According to r2SCAN meta-GGA, the (10-12) surface plane of IrSn [P-62m] has a surface energy γ of 1.43 J/m2.
At the r2SCAN meta-GGA level, the (10-14) surface plane of InAlO<sub>3</sub> [R3c] (remark: may be polar) shows a surface energy γ of 1.79 J/m2.
At the r2SCAN+rVV10 level, the (211) surface of AgPbBi3Te3 [Pm-3m] (remark: perhaps lowered by a distortion) shows a surface energy γ of 0.39 J/m2.
At the r2SCAN meta-GGA level, the (210) surface plane of Sc<sub>2</sub>TcAl [Fm-3m] shows a surface energy γ of 1.72 J/m2.
At the r2SCAN+U level, the (120) surface plane of FeInO<sub>3</sub> [Pnma] shows a surface energy γ of 1.39 J/m2.
According to r2SCAN meta-GGA, the (130) surface of Rb2AsTe2 [C2/m] has a surface energy γ of 0.12 J/m2.
According to r2SCAN meta-GGA, the (001) surface plane of ScPtZn [Cmcm] has a surface energy γ of 1.52 J/m2.
At the r2SCAN+rVV10 level, the (201) surface of Sc4Te4Se [C2/m] shows a surface energy γ of 0.57 J/m2.
At the r2SCAN+rVV10 level, the (111) surface plane of (C<sub>2</sub>H<sub>6</sub>)(CH<sub>4</sub>)(HCl)<sub>2</sub>(PBrF<sub>2</sub>) [P1] shows a surface energy γ of 0.07 J/m2.
At the r2SCAN meta-GGA level, the (010) surface plane of Nb<sub>3</sub>O<sub>7</sub>F [Cm] shows a surface energy γ of 0.95 J/m2.
At the r2SCAN meta-GGA level, the (101) surface plane of Tl<sub>2</sub>GaGe<sub>2</sub>Si<sub>2</sub>BO<sub>12</sub> [I-4] (remark: perhaps lowered by a distortion) shows a surface energy γ of 0.99 J/m2.
According to r2SCAN+U, the (0001) surface plane of Fe<sub>2</sub>F<sub>9</sub> [R32] (remark: may be polar) has a surface energy γ of 0.35 J/m2.
According to r2SCAN meta-GGA, the (102) surface plane of Ag<sub>2</sub>InAlTe<sub>4</sub> [I-4] has a surface energy γ of 0.34 J/m2.
According to r2SCAN meta-GGA, the (106) surface plane of Hf<sub>2</sub>Nb<sub>9</sub>Tc [P4/mmm] has a surface energy γ of 2.21 J/m2.
At the r2SCAN meta-GGA level, the (01-11) surface plane of InSnTaO<sub>6</sub> [P321] shows a surface energy γ of 1.26 J/m2.
At the r2SCAN meta-GGA level, the (20-21) surface plane of SiBCP [P3m1] (remark: may be polar) shows a surface energy γ of 2.33 J/m2.